Computed values

transition-state theory on r²SCAN+rVV10 predicts that HfCl4 adsorbed on a full inhibitor layer of FC6H4NH2 (bound by FC6H4NH2 + OH* → C6H5NF* + H2O; 3.3 per nm²), less one molecule per cell, on amorphous HfO2 with 6.7 OH per nm² (1.19 nm² cell) (remark: not checked against measurements; one patch of a glass that a learned potential made; with estimated vibrations) has an activation energy of non-dissociative desorption at 250 °C (Arrhenius) of 2.73 eV, a log10 of the desorption prefactor of the molecularly adsorbed species in s⁻¹ at 250 °C of 18.2, a lg(k_des/s⁻¹), molecular desorption, T = 150 °C of -14.3, a lg(k_des/s⁻¹), molecular desorption, T = 250 °C of -8.1 and a lg(k_des/s⁻¹), molecular desorption, T = 350 °C of -3.9.
transition-state theory on rev-vdW-DF2//r²SCAN+rVV10 predicts that dicarbonyl(cyclopentadienyl)cobalt adsorbed on a full inhibitor layer of aniline (bound by aniline → C6H6N* + ½ H2; 2.0 per nm²), less one molecule per cell, on bare Co(0001) (1.47 nm² cell) (remark: not checked against measurements; with estimated vibrations) has an activation energy of non-dissociative desorption at 250 °C (Arrhenius) of 2.74 eV, a lg(k_des/s⁻¹), molecular desorption, T = 150 °C of -14.0, a lg(k_des/s⁻¹), molecular desorption, T = 250 °C of -7.8 and a lg(k_des/s⁻¹), molecular desorption, T = 350 °C of -3.5.